DFT results

Q: What does ωB97M(2)//PBE0-D3(BJ) give for the gas-phase reaction TaCl4(OEt) → TaCl4(OH) + C2H4 (remark: not checked against measurements)?
A: The reaction enthalpy change, ΔH_rxn (298 K) is 88.5 kJ mol⁻¹.

Task: estimate the transition-state theory on r2SCAN+rVV10 result for the reaction [C2H3O2]* + MoOCl4 → Cl* + [C2H3O2]MoOCl3* at a full inhibitor layer of acetic acid (bound by AcOH + OH* → C2H3O2* + H2O; 5.4 per nm²), less one molecule per cell, on amorphous Al2O3 surface with an OH density of 7.2 nm⁻² (1.11 nm² surface unit cell, gas-phase pressure of 10 Pa) (remark: not checked against measurements; one patch of a glass that a learned potential made; the reference layer relaxed to a lower form; the slab has a lower form; with estimated vibrations).
Answer: log10 A (s⁻¹), reaction from the adsorbed state, 400 °C 13.2 and log10 of the first-order rate constant for reaction of the adsorbed species, in s⁻¹, at 400 °C -2.5

Task: estimate the HSE06 on r2SCAN geometries result for the γ-line for a rigid shift of 1/3[-12-10] on the (10-10) plane of InAs (space group #186) (interplanar spacing 2.49 Å at the slip plane) (remark: not checked against measurements; the cell has little or no gap).
Answer: unstable stacking fault energy γ_usf with in-plane relaxation also allowed 798 mJ/m²

Task: estimate the ωB97X-D3(BJ) result for gaseous C5F12⁻ (doublet, much stretched, anion of: perfluoropentane).
Answer: shortest C–F distance 1.328 Å and shortest C-C distance 1.482 Å